Simulation summary

With AM05, we obtain for MnCo2Ga3 (space group P4/mmm) (on the lattice of MnCo2Al3) a net moment of 0.34 μB/atom.
With r²SCAN+rVV10, we obtain for CoRu5Sn6 (space group C2/m) a net moment of 0.39 μB/atom.
Calculations on La3Pd2Ni2Zn4 (space group Immm) with GGA-PBE yield a net moment of 0.00 μB/atom.
With DFT-LDA, we obtain for FeIn5 (space group I4/mcm) a net moment of 0.34 μB/atom.
With GGA-PBEsol, we obtain for Mn2RuSn (space group F-43m) (spins up-down-up-down) a net moment of 0.00 μB/atom.
Calculations on Hf2TiVO8 (space group Pmmn) with GGA-PBEsol yield a net moment of 0.08 μB/atom.
Calculations on TiCr2S6 (space group C2/m) (-1.5% uniaxial strain along [010]) with HSE yield a net moment of 0.50 μB/atom.
Calculations on Fe4Co3Pd (space group I4/mmm) with GGA-PBEsol yield a net moment of 2.04 μB/atom.
Calculations on CoC4N2H4Br2 (space group Cmmm) with HISS yield a net moment of 0.08 μB/atom.
Calculations on Fe6PtNi (space group P4/mmm) (P4/mmm order with 67% unlike pairs) with MS-B86bl yield a net moment of 2.24 μB/atom.
With GGA-PBEsol, we obtain for HfVNi4Si4 (space group Cmmm) (on the lattice of HfZrNi4Si4) a net moment of 0.11 μB/atom.
Calculations on Ni3Co4Ga (space group P4/mmm) with r²SCAN yield a net moment of 1.12 μB/atom.
Calculations on Rh3Ga (space group Fm-3m) with DFT-LDA yield a net moment of 0.00 μB/atom.
Calculations on CrBrI2 (space group Cmcm) with N12-SX (remark: not the ground state) yield a net moment of 0.75 μB/atom.
With r²SCAN+SOC, we obtain for cubic perovskite SrVO3 a net moment of 0.20 μB/atom.
With GGA-PBEsol, we obtain for NbCrW4CN5 (space group Pm) a net moment of 0.17 μB/atom.
Calculations on Cd5CrNi2O8 (space group P4/mmm) (on the lattice of Mg5CrNi2O8) with GGA-PBEsol yield a net moment of 0.32 μB/atom.
With GAM, we obtain for Ba2FeTaO6 (space group P4/mmm) (-1.6% biaxial strain in the (001) plane) (remark: not the ground state) a net moment of 0.46 μB/atom.
With mBEEF, we obtain for InMnGaCl6 (space group P312) (spins ferromagnetic) a net moment of 0.56 μB/atom.
With DFT-LDA, we obtain for UO2Br (space group Cmcm) a net moment of 0.25 μB/atom.
Calculations on MgCuMo2O8 (space group P2) with GGA-PBEsol yield a net moment of 0.08 μB/atom.
With r²SCAN+SOC, we obtain for SrVF6 (space group Fm-3m) (on the lattice of SrMoF6) a net moment of 0.12 μB/atom.
With PBEsol+SOC, we obtain for VO2(R) (spins up-down-up-down) a net moment of 0.00 μB/atom.
Calculations on C30H15IN9 (space group P1) (at 4 GPa) with DFT-LDA yield a net moment of 0.00 μB/atom.
With DFT-LDA, we obtain for Cs2MnBr4 (space group I4/mmm) (remark: not the ground state) a net moment of 0.71 μB/atom.
With optB86b-vdW, we obtain for Mn4CoPtNi4 (space group P4/m) (+1% biaxial strain in the (001) plane) (remark: not the ground state) a net moment of 1.59 μB/atom.
With DFT-LDA, we obtain for Hf2VS2Se4 (space group P-3m1) (-1.6% uniaxial strain along [0001]) a net moment of 0.12 μB/atom.
With r²SCAN, we obtain for TiMoTaO6 (space group P-31c) (+3% uniaxial strain along [11-20]) a net moment of 0.33 μB/atom.
Calculations on LaCuSb2O7Cl (space group P4/mmm) (at 12 GPa) with PBEsol+SOC yield a net moment of 0.08 μB/atom.
With rev-vdW-DF2, we obtain for CoNi2Pd3 (space group R32) a net moment of 0.72 μB/atom.
Calculations on Cs2InCrCl6 (space group Fm-3m) (on the lattice of Cs2InCrBr6) with MVS yield a net moment of 0.30 μB/atom.
With TM, we obtain for VPt2S2Se4 (space group P-3m1) (spins ferromagnetic) a net moment of 0.15 μB/atom.